{"compound": "β-phase Si₃N₄(0001) covered by 6.0 OH and 6.0 NH per nm²", "system": "reaction O-H* + Ru(EtCp)(dmpd) → O-Ru(EtCp)* + Hdmpd (Ru(EtCp)(dmpd) = (2,4-dimethylpentadienyl)(ethylcyclopentadienyl)ruthenium), at a gas pressure of 10 Pa, in a 1.50 nm² simulation cell", "method": "transition-state theory on ωB97M-V//r2SCAN+rVV10", "remark": "not checked against measurements; the slab has a lower form", "E_a for desorption of the gaseous product (Arrhenius, 250 °C) [eV]": 1.45, "log10 k_des (k_des in s⁻¹) for the gaseous product at 250 °C": 6.9}